Calculated properties

- SrLaZn2Ga2 [P-3m1]: PBEsol elastic constant C33 58.94 GPa, elastic constant C44 27.81 GPa, Drude plasma energy (mean over directions) 3.437 eV, Drude plasma energy (in the basal plane) 3.563 eV, Drude plasma energy (along c) 3.169 eV, resistivity times mean free path, ρλ (mean over directions) 21.00 10⁻¹⁶ Ω m²
- KGaGeS$_4$ [I$\bar{4}$, tetragonal]: PBEsol elastic constant C33 28.94 GPa, elastic constant C44 10.88 GPa, Poisson's ratio (Hill average) 0.265, longitudinal speed of sound in a polycrystal 3.735 km/s, transverse speed of sound in a polycrystal 2.113 km/s, elastic Debye temperature 237.8 K
- SnWS3Se [P3m1]: rVV10 elastic constant C33 44.74 GPa, elastic constant C44 10.83 GPa, Poisson's ratio (Hill average) 0.263
- CaHf$_2$Ir$_2$ [I4/mmm, tetragonal]: PBEsol elastic constant C33 211.7 GPa, elastic constant C44 30.78 GPa, Drude plasma energy (mean over directions) 3.629 eV, Drude plasma energy (in the basal plane) 3.319 eV, Drude plasma energy (along c) 4.181 eV, resistivity times mean free path, ρλ (mean over directions) 16.93 10⁻¹⁶ Ω m²
- Sc$_6$PtAl$_2$ [P$\bar{6}$2m, hexagonal]: PBEsol elastic constant C33 94.40 GPa, elastic constant C44 46.11 GPa, Poisson's ratio (Hill average) 0.284, longitudinal speed of sound in a polycrystal 5.245 km/s, transverse speed of sound in a polycrystal 2.880 km/s, elastic Debye temperature 347.3 K
- Nb3CN2 [P-62m]: PBEsol elastic constant C33 812.1 GPa, elastic constant C44 181.3 GPa, Drude plasma energy (mean over directions) 3.444 eV, Drude plasma energy (in the basal plane) 3.407 eV, Drude plasma energy (along c) 3.517 eV, resistivity times mean free path, ρλ (mean over directions) 15.14 10⁻¹⁶ Ω m²
- Cd$_5$HgTe$_6$ [P3m1, trigonal]: PBEsol elastic constant C33 70.79 GPa, elastic constant C44 11.41 GPa, Poisson's ratio (Hill average) 0.350, longitudinal speed of sound in a polycrystal 3.103 km/s, transverse speed of sound in a polycrystal 1.489 km/s, elastic Debye temperature 153.5 K
- ZrGeO$_4$ [I$\bar{4}$m2, tetragonal]: PBEsol elastic constant C33 257.9 GPa, elastic constant C44 39.72 GPa, Poisson's ratio (Hill average) 0.361, longitudinal speed of sound in a polycrystal 7.069 km/s, transverse speed of sound in a polycrystal 3.296 km/s, elastic Debye temperature 476.9 K
- Mo2GeSi3 [P4/nmm]: PBEsol elastic constant C33 483.6 GPa, elastic constant C44 193.8 GPa, Poisson's ratio (Hill average) 0.164, longitudinal speed of sound in a polycrystal 7.989 km/s, transverse speed of sound in a polycrystal 5.064 km/s, elastic Debye temperature 693.9 K
- Rb$_4$PbP$_2$ [R$\bar{3}$m, rhombohedral]: LDA elastic constant C33 16.10 GPa, elastic constant C44 5.30 GPa, Poisson's ratio (Hill average) 0.333, longitudinal speed of sound in a polycrystal 2.515 km/s, transverse speed of sound in a polycrystal 1.260 km/s, elastic Debye temperature 123.8 K
- V$_2$WTi$_2$ [R$\bar{3}$m, rhombohedral]: PBEsol elastic constant C33 206.0 GPa, elastic constant C44 46.12 GPa, Drude plasma energy (mean over directions) 4.979 eV, Drude plasma energy (in the basal plane) 5.269 eV, Drude plasma energy (along c) 4.342 eV, resistivity times mean free path, ρλ (mean over directions) 7.468 10⁻¹⁶ Ω m²
- NbMoAs$_2$ [P3m1, trigonal]: PBEsol elastic constant C33 369.2 GPa, elastic constant C44 188.6 GPa, Poisson's ratio (Hill average) 0.253, longitudinal speed of sound in a polycrystal 6.232 km/s, transverse speed of sound in a polycrystal 3.584 km/s, elastic Debye temperature 466.1 K
- ScTiRh [P4/nmm]: PBEsol elastic constant C33 156.7 GPa, elastic constant C44 44.13 GPa, Drude plasma energy (mean over directions) 2.628 eV, Drude plasma energy (in the basal plane) 2.786 eV, Drude plasma energy (along c) 2.279 eV, resistivity times mean free path, ρλ (mean over directions) 15.41 10⁻¹⁶ Ω m²
- VFe4AlPb2 [R-3m]: PBEsol elastic constant C33 259.7 GPa, elastic constant C44 71.79 GPa, Poisson's ratio (Hill average) 0.334, longitudinal speed of sound in a polycrystal 5.061 km/s, transverse speed of sound in a polycrystal 2.526 km/s, elastic Debye temperature 354.1 K
- CdSn2As2 [R-3m]: PBEsol elastic constant C33 81.91 GPa, elastic constant C44 23.44 GPa, Poisson's ratio (Hill average) 0.306, longitudinal speed of sound in a polycrystal 3.655 km/s, transverse speed of sound in a polycrystal 1.932 km/s, elastic Debye temperature 223.0 K
- LaGaIn$_2$O$_6$ [R$\bar{3}$, rhombohedral]: HSE06 elastic constant C33 211.0 GPa, elastic constant C44 45.81 GPa, Poisson's ratio (Hill average) 0.304, longitudinal speed of sound in a polycrystal 5.892 km/s, transverse speed of sound in a polycrystal 3.129 km/s, elastic Debye temperature 429.0 K